With MACE-MPA-0 (machine-learned potential), we obtain for MgCdHg₂Se₄ in Pmm2 a cell volume per atom of 29.9 A^3/atom. With SCAN, we obtain for LaCuGe in P6̄m2 (+1.5% biaxial strain in the (0001) plane) a N(E) within ~0.2 eV of E_F of 0.548 states/eV per atom, a Fermi velocity averaged over the Fermi surface of 2.605 10⁵ m/s, an energy relative to the unstrained structure of 5.158 meV/atom and an average in-plane stress (σ_xx + σ_yy)/2 (tensile > 0) of 2.752 GPa. Calculations on MgZnMo₂O₈ in P2 with r²SCAN yield a shortest bond length from Mo to its first coordination sphere of 1.776 Å and a maximum first-shell Mo–neighbour separation r_max of 1.888 Å. With HSE, we obtain for Sc₃Ga₂Al₂N₇ in R3m an effective mass of electrons of 0.44 m₀. Calculations on In₂Ga₂GeO₈ in C2/m (-2% biaxial strain in the (001) plane) with r²SCAN yield an energy relative to the unstrained structure of 9.104 meV/atom and an average in-plane stress (σ_xx + σ_yy)/2 (tensile > 0) of -5.600 GPa. Calculations on RbYIn₂Cl₆ in R3 with HSE yield an effective mass of electrons of 0.98 m₀. Calculations on Sc₂PdPt in P4/mmm with r²SCAN yield a cell volume per atom of 17.8 A^3/atom. With HSE06+BSE, we obtain for C3F5AuClN in P21/m a binding energy E_bind of the lowest momentum-direct exciton of 2.041 eV and a first bright exciton energy E_X of 2.464 eV. With GGA-PBEsol, we obtain for BaC₂ in C2/m a calculated energy band gap of 1.82 eV. With HSE, we obtain for MgCoAl4O8 in F-43m a net spin moment of 0.21 μB/atom. Calculations on γ-PbGe₄O₉ (+3.6% uniaxial strain along [100], other dimensions held) with evGW0@PBEsol yield a calculated direct gap E_g,dir of 5.458 eV. Calculations on CoAg₈ in I4/mmm with r²SCAN yield a N(E) within ~0.2 eV of E_F of 0.285 states/eV per atom, a spin polarisation of the electronic states near the Fermi level of -13.52 % and a maximum local spin moment of 1.999 μB. With r²SCAN+D3(BJ), we obtain for I in I4/mmm (at 2 GPa) a calculated energy band gap of 0.00 eV. When I (phase not stated) at ambient pressure is measured, the band gap is 1.3 eV (approximate). With GGA-PBEsol, we obtain for RaMgSbH in P3m1 a bulk elastic modulus of 35 GPa. With GGA-PBEsol, we obtain for CuInSe₂ in Cmmm (P2/m order with 67% unlike pairs) (remark: doubtful) an energy relative to the ordered R3̄m structure of 32.06 meV/atom. Calculations on C₂₄H₂₀O₄ in P2₁/c (at 2 GPa) with LDA yield a calculated energy band gap of 0.26 eV.